First-principles data

Pd₈Bi₃P in Cm | PET-MAD-S 1.6 (machine-learned potential) (remark: doubtful: it relaxed to a cell whose proportions differ from the given one's by over 8%) | heat of formation -0.29 eV/atom
SrRhCoO₆ in P312 | optB88-vdW | density of electronic states g(E) within roughly 0.4 eV on either side of the Fermi level 0.799 states/eV per atom | spin polarisation near the Fermi level -7.13 % | maximum atom-resolved spin moment 0.689 Bohr magnetons
RhBi₄ in P4/nbm, (110) surface plane, 13.3 Å slab | r2SCAN | mean NN distance 2.790 Å | distance between the top and bottom atomic planes of the slab 12.22 Å | shortest interatomic distance 2.740 Å
Sr2CaWN4 in Pmn21, neutral Ca-on-W antisite, 32-atom cell, from the pure elements | r2SCAN+rVV10 (remark: doubtful: it includes the strain energy of another functional's geometry) | defect formation energy 8.33 eV
BaNiO₃ (barium nickelate) in P6₃mc, Be dopant on a Ni site, 1 of 6 replaced | r2SCAN (remark: doubtful: it includes the strain energy of another functional's geometry) | substitutional energy -0.15 eV
C54 titanium disilicide in Fddd, Lu dopant on a Ti site, 1 of 12 replaced | PBEsol | substitutional energy 1.46 eV
Fe2Ni7 in P-31m, neutral Fe vacancy, 27-atom cell, Ni-rich | PBEsol | defect formation energy 1.52 eV
SrAuO₂ in C2/m, P dopant on an O site (4-fold site), 1 of 12 replaced | HSE06 | calculated largest energy gap near the Fermi level 1.381 eV | calculated energy of the lowest unoccupied state relative to the highest occupied state 1.381 eV | total magnetic moment per cell 1 Bohr magnetons | maximum atom-resolved spin moment 0.384 Bohr magnetons
La3Au2Cu4 in C2/m, neutral Au vacancy, 27-atom cell, from the pure elements | MACE-MPA-0 (machine-learned potential) | defect formation energy 2.01 eV
AlPSiS in P3m1, sheet, 1 layer | r2SCAN+D3(BJ)-ATM | hole effective mass (harmonic mean over directions) 2.365 m0
Sr₂AuN in R3̄m, (112̄0) surface plane, 7.6 Å slab | r2SCAN+SOC (remark: doubtful: it includes the strain energy of another functional's geometry) | surface energy γ 0.74 J/m2
ordered CdSnAs₀.₅P₁.₅ in Fmm2 | r2SCAN | mean interatomic distance between phosphorus and its 4 nearest neighbouring atoms 2.552 Å